Computed values

Q: What does HSE06 (relaxed in HSE06) give for O_i defect in amorphous In-Ga-Zn oxide, cation ratio In:Ga:Zn = 1:3:6 (at a site where it rests at charge 0 as a peroxide ion, with O bonded to Zn at 1.96 Å, Zn at 1.98 Å, and O bonded to Zn at 2.01 Å, Zn at 2.07 Å) (remark: a learned potential made the glass; not checked against measurements, and a related check on crystals missed; one site in one model)?
A: The (−2/−1) level's depth below the conduction band minimum is 1.39 eV and the (−2/−1) level relative to the valence band maximum is 1.40 eV.

Q: What does DD-PBE0 give for amorphous gallium zinc oxide (1:1 Ga:Zn) with one O replaced by N (at an O site originally bonded to Ga at 1.89 Å, Zn at 1.94 Å, Zn at 1.97 Å, Zn at 2.05 Å) (remark: a learned potential made the glass; not checked against measurements, and a related check on crystals missed; one site in one model)?
A: The (−1/+1) level's depth below the conduction band minimum is 2.07 eV and the (−1/+1) level relative to the valence band maximum is 2.11 eV.